DFT results

CCd2K4S2 [P4/mmm], at 0.5 GPa / PBE / mean atomic volume 27.4 Å^3/atom